{"compound": "Ta2FeCu", "space_group": "P4/mmm, tetragonal", "system": "fixed Hf2FeCu cell", "method": "r2SCAN", "bulk modulus [GPa]": 135}
{"compound": "Cr3Sn", "space_group": "Pm-3n, cubic", "method": "SevenNet-0 (machine-learned potential)", "isotropic aggregate V_P [km/s]": 5.715, "transverse elastic wave velocity in the polycrystal [km/s]": 2.229, "θ_D from the mean sound velocity [K]": 317.7}
{"compound": "PtNi3Cu2", "space_group": "P-3m1", "method": "HSE06", "remark": "doubtful", "average volume per atom [Å³ per atom]": 12.6}
{"compound": "CsMnC3N3", "space_group": "Fm-3m, cubic", "method": "OFR2", "DOS within ~0.4 eV of E_F [states/eV per atom]": 0.225, "spin polarization around the Fermi energy [%]": -97.74, "largest on-site spin moment [Bohr magnetons]": 1.469}